Simulation summary

| Formula | Space group | System | Functional | Calculated direct band gap [eV] |
|---|---|---|---|---|
| InN4Sc2Y | P2/m, #10 | -1% [001] uniaxial strain | DFT (r2SCAN) | 1.209 |
| Al2GaInSe3Te | - | two-dimensional structure | PBE0@PBE | 3.309 |